crystal; symmetry; system; experimental value; theory; calculated absorber band gap in the cell [eV]
Ag2BeSiTe4; I-4, tetragonal; light: lamp, lifetime: 1, gap: G0W0, bands: semilocal; -; G₀W₀@r2SCAN, with r2SCAN's spin-orbit correction; 1.74
chalcopyrite zinc silicon arsenide; I-42d, tetragonal; light: sun, lifetime: 1, gap: HSE06, bands: semilocal; band gap = 1.7 eV (chalcopyrite, 298 K); HSE06, with r2SCAN's spin-orbit correction; 1.71
Ga4SnSb2Se; I-42m, tetragonal; -; -; HSE06, with r2SCAN's spin-orbit correction; 0.56
GaAsSe; Pnma, orthorhombic; light: 638, lifetime: 1, gap: G0W0, bands: semilocal; -; G₀W₀@r2SCAN, with r2SCAN's spin-orbit correction; 2.11
monoclinic zinc diarsenide; -; -; band gap = 0.92 eV; HSE06, with r2SCAN's spin-orbit correction; 0.92
CdAlAsSe; R3m, rhombohedral; -; -; HSE06, with r2SCAN's spin-orbit correction; 1.84
LaGaSe2; Pm, monoclinic; -; -; HSE06, with r2SCAN's spin-orbit correction; 0.94
Ti3Sn7O20; Cmmm; -; -; HSE06, with r2SCAN's spin-orbit correction; 3.71